| Formula | Symmetry | System | Functional | Remark | Result | experiment |
|---|---|---|---|---|---|---|
| cadmium indium sulfide (CdIn2S4) | I4_1/amd, no. 141 | phosphorus-on-sulfur substitution (P_S), on 1 of 16 sublattice sites | PBE | - | total magnetization of the cell 0.998 μ_B; largest single-site spin moment (m_max) 0.231 μ_B | - |
| intermetallic NiCu | P4/nmm, no. 129 | (001) surface plane, film thickness 21.1 Å | PET-OMat-S (machine-learned potential) | - | surface energy σ 1.67 J m⁻² | - |
| TiSi3C4 | P3m1, no. 156 | (11-20) surface plane, film thickness 7.8 Å | PBEsol | - | surface energy σ 2.40 J m⁻² | - |
| HfSn2S5Se | P3m1, no. 156 | neutral sulfur antisite on the selenium site (S_Se), relative to the pure elements, supercell of 36 atoms | MACE-MPA-0+D3(BJ) (machine-learned potential) | - | formation enthalpy -0.27 eV | - |
| magnesium copper arsenide (Mg3Cu3As4) | P-43m, no. 215 | neutral magnesium antisite on the copper site (Mg_Cu), calculated in a cell of 40 atoms | PBE | - | mean radial shift ⟨Δr⟩ of the defect's first neighbours (negative if inward) 0.170 Å; largest displacement of a host atom 0.720 Å | - |
| indium aluminum nitride (InAlN2) | P3m1, no. 156 | neutral nitrogen self-interstitial (N_i), relative to the pure elements, supercell of 36 atoms | PBEsol | - | formation enthalpy 2.79 eV | - |
| TiVSi2 | Immm | (100) surface, 5.1 Å film | PBE | - | calculated E_gap 0.00 eV | - |
| Si3Ge5 | P-42m, no. 111 | neutral vacancy on the germanium sublattice (V_Ge) (next to 1 Ge and 3 Si), -1% biaxial (001) strain, 32-atom supercell, Si-rich conditions | PBE | - | formation enthalpy 3.10 eV | - |
| CdGePAs | R3m, no. 160 | (11-20) surface plane, film thickness 4.1 Å | PBE | - | valence band maximum below the vacuum level 5.47 eV | - |
| rock-salt TiN | - | phosphorus-on-nitrogen substitution (P_N), on 1 of 16 sublattice sites | r2SCAN | - | length of lattice vector a 4.294 Å; avg. dopant–NN distance (6 neighbors) 2.295 Å; volume change per atom 3.901 % | - |
| GaAl2PAs2 | P3m1, no. 156 | (11-20) surface plane, film thickness 7.9 Å | HSE06@PBE | - | calculated direct gap Eg,dir 2.113 eV | - |
| thorium hafnium oxide (ThHf2O6) | P-31m, no. 162 | neutral hafnium self-interstitial (Hf_i), calculated in a cell of 27 atoms | HSE06 | - | calculated largest spacing between adjacent energy levels near the Fermi level 4.208 eV; calculated energy gap between occupied and unoccupied states 0.906 eV; total magnetization of the cell 2 μ_B; largest single-site spin moment (m_max) 0.738 μ_B | - |
| intermetallic MnCo7 | R-3m, no. 166 | copper-on-cobalt substitution (Cu_Co) (site 1 of 4), on 1 of 28 sublattice sites | r2SCAN | - | DOS within ~0.4 eV of EF 0.814 states/eV per atom; spin polarization near the Fermi level -63.40 %; total magnetization of the cell 63.7 μ_B; largest single-site spin moment (m_max) 3.191 μ_B | - |
| indium hafnium oxide (In2Hf2O7) | C2/m, no. 12 | (010) surface plane, film thickness 9.0 Å | PBEsol | - | electron affinity (EA) 4.35 eV | - |
| In2GaPAs2 | Cm, no. 8 | (010) surface plane, film thickness 8.3 Å | revTPSS | - | valence band maximum below the vacuum level 5.05 eV | - |
| SnGeSb4Se8 | - | two-dimensional structure | LDA | doubtful | work function 5.20 eV | - |
| SiC | Imm2, no. 44 | nitrogen-on-carbon substitution (N_C), 12.5% N doping, +2.25% biaxial strain in the (110) plane | PBE | - | length of lattice vector a 3.053 Å; b lattice parameter 3.166 Å; c-axis lattice parameter 4.478 Å; avg. dopant–NN distance (4 neighbors) 1.961 Å; volume change per atom -0.822 % | - |
| GaAlN2 | Cm | (010) surface, 6.3 Å film | PBE+D3 | - | electron affinity (EA) 3.50 eV | - |
| BiSb7Te12 | R3m | - | PET-OMat-S+D3(BJ) (machine-learned potential) | - | Voigt–Reuss–Hill shear modulus 15.53 GPa; VRH-averaged elastic modulus E 39.27 GPa; highest phonon frequency at q = 0 for the cell used in the calculation 158.1 cm⁻¹; mixing enthalpy with respect to R-3m Bi2Te3 and R-3m Sb2Te3 0.727 meV atom⁻¹; ν_VRH 0.265; vL (polycrystal) 2.694 km s⁻¹ | - |
| intermetallic NbMo2 | P-3m1, no. 164 | - | PBEsol | doubtful: the cell is unstable against strain in DFT | elastic stiffness c11 290.4 GPa; elastic stiffness c12 198.8 GPa; elastic stiffness c13 174.0 GPa; elastic stiffness c33 350.7 GPa; elastic stiffness c44 -7.44 GPa | - |
| sillimanite (Al2SiO5) | - | - | r2SCAN | - | formation energy per atom -3.26 eV per atom | formation enthalpy -619.8 kcal/mol, or -3.36 eV/atom (sillimanite, 298 K) |
| diamond cubic Si | - | (110) surface plane, 3.9 Å thick hydrogen-passivated film | PBEsol | - | calculated E_gap 2.05 eV | bulk Si (crystalline, Fd-3m): band gap 1.1 eV |
| Ge2Sb2Te5 | Cm, no. 8 | - | r2SCAN | doubtful: the k-mesh, or the interpolation on it, may be too coarse | length of lattice vector a 13.63 Å; b lattice parameter 5.974 Å; c-axis lattice parameter 9.667 Å; density ρ 5.894 g cm⁻³; mean NN distance 2.823 Å; avg. distance from Sb to its 6 NNs 3.104 Å | Ge2Sb2Te5 (phase not stated): density 6.15 g/cm³ (approximate) |
| iridium palladium silicide (IrPdSi2) | Pmn2_1, no. 31 | (100) surface plane, film thickness 5.2 Å | PBEsol | - | work function 4.88 eV | - |